First-principles data

| Formula | Case | Functional | Remark | Quadrupole coupling C_Q of ¹⁷O [MHz] | Field-gradient asymmetry η |
|---|---|---|---|---|---|
| amorphous phase of InGaZnO4 (3 K/ps quench) | O atom (bonded to 1 In, 1 Ga and 2 Zn at 1.84 to 2.24 Å), defect-free quenched configuration #3 | r2SCAN meta-GGA | such values missed their lab check; a learned potential made the glass | -2.82 | 0.49 |